cubic zinc rhodium oxide [Fd-3m], temperature: 300 / Boltzmann equation in r2SCAN / avg. lattice thermal conductivity (LTC) at 300 K with the r2SCAN meta-GGA 52.6 W m⁻¹ K⁻¹ / 300 K lattice thermal conductivity (LTC) in the lowest-κ direction from r2SCAN Boltzmann transport calculations 52.60 W m⁻¹ K⁻¹ / κ_L anisotropy (max/min) at 300 K from the r²SCAN phonon BTE 1.00 / average phonon linewidth-to-frequency ratio at 300 K from the Boltzmann transport equation with r2SCAN 0.3 % / fraction of the phonon thermal conductivity carried by interband tunneling at 300 K (r2SCAN BTE) 1 %
scheelite-type PbWO4 [I41/a], temperature: 300 / Boltzmann equation in r2SCAN / avg. lattice thermal conductivity (LTC) at 300 K with the r2SCAN meta-GGA 1.53 W m⁻¹ K⁻¹
α-OsP4 [P21/c], temperature: 300 / Boltzmann equation in r2SCAN / avg. lattice thermal conductivity (LTC) at 300 K with the r2SCAN meta-GGA 21.4 W m⁻¹ K⁻¹ / 300 K lattice thermal conductivity (LTC) in the lowest-κ direction from r2SCAN Boltzmann transport calculations 18.84 W m⁻¹ K⁻¹ / κ_L anisotropy (max/min) at 300 K from the r²SCAN phonon BTE 1.35 / average phonon linewidth-to-frequency ratio at 300 K from the Boltzmann transport equation with r2SCAN 0.5 % / fraction of the phonon thermal conductivity carried by interband tunneling at 300 K (r2SCAN BTE) 0.0 %
monoclinic Li6O4 [C2/m], temperature: 300 / Boltzmann equation in r2SCAN / avg. lattice thermal conductivity (LTC) at 300 K with the r2SCAN meta-GGA 6.78 W m⁻¹ K⁻¹ / 300 K lattice thermal conductivity (LTC) in the lowest-κ direction from r2SCAN Boltzmann transport calculations 5.53 W m⁻¹ K⁻¹ / κ_L anisotropy (max/min) at 300 K from the r²SCAN phonon BTE 1.46 / mean relative phonon linewidth at 300 K (r2SCAN) 3.2 % / fraction of the phonon thermal conductivity carried by interband tunneling at 300 K (r2SCAN BTE) 19 %